Computed values

Formula & Space group & Case & Functional & Remark & Surface formation energy [J m⁻²] \\
\hline
(11-20) BaSrRhGe surface & R3m & film thickness 6.5 Å & mBEEF & doubtful: it includes the strain energy of another functional's geometry & 0.56 \\
VCo4Ga3 & I4/mmm & (100) surface, 8.0 Å film & GGA-PBEsol & - & 1.85 \\